Si: the Si(001) surface with 3 O and 1 H added, structure 530e81 by PBEsol -> energy from the start -0.24 eV